Calculated properties

HfO2 (Pca21), -0.8% uniaxial strain along [010] | rev-vdW-DF2 (remark: doubtful) | electron band mass: 1.68 m_0
rhombohedral Pb4MgSe3Te2 (R3m) | PW91 | electron band mass: 0.21 m_0
Pb3GeSe4 (P4/mmm) | r2SCAN meta-GGA | electron band mass: 0.15 m_0
β-Mn2V2O7, (100) biaxial strain, ε∥ = +3%, ε⊥ = 0 | DFT (PBE) (remark: doubtful) | electron band mass: 1.42 m_0
orthorhombic Sc2AlN3 (Imm2) | WC | electron band mass: 0.92 m_0
orthorhombic Pb2ZrTiO6 (Amm2) | DFT (PBEsol) | electron band mass: 0.85 m_0
BePb3S3Se (R3m) | RPBE | electron band mass: 0.82 m_0
Ba2YInSe5 (Cmc21) | r2SCAN meta-GGA | electron band mass: 0.25 m_0